At the r2SCAN on HSE06 geometries level, nitrogen substituting for oxygen in anatase titanium dioxide (charge +2, spin 1/2, about Cs symmetry, nucleus: Ti with 5 O at 1.84 to 2.09 Å and 1 N at 1.97 Å, 1.97 Å from the atom with the most spin) (remark: this charge is never the stable one; in a test radical the isotropic part was over 25% off the all-electron value) shows an isotropic ⁴⁷Ti hyperfine coupling a of 6.00 MHz and an axial ⁴⁷Ti hyperfine coupling b (A∥ = a + 2b) of 0.20 MHz.